DFT results

[r2SCAN + spin-orbit coupling] InSbO3 (space group R-3): bandgap (r2SCAN, SOC included) = 3.50 eV
[r2SCAN + spin-orbit coupling] Li3SbO4 (space group P2/c): bandgap (r2SCAN, SOC included) = 4.10 eV
[r2SCAN + spin-orbit coupling] IrTe2Br (space group R3m): bandgap (r2SCAN, SOC included) = 0.13 eV
[r2SCAN + spin-orbit coupling] ZrNiPb half-Heusler: bandgap (r2SCAN, SOC included) = 0.45 eV
[r2SCAN + spin-orbit coupling] HfSn2F8 (space group C2/m): bandgap (r2SCAN, SOC included) = 4.34 eV
[r2SCAN + spin-orbit coupling] NaGeAsSe3 (space group P21/m): bandgap (r2SCAN, SOC included) = 0.93 eV
[r2SCAN + spin-orbit coupling] C6H10N2Na2O10S2Zn (space group P21/c): bandgap (r2SCAN, SOC included) = 4.86 eV
[r2SCAN + spin-orbit coupling] KLaSiS4 (space group P21/m): bandgap (r2SCAN, SOC included) = 3.00 eV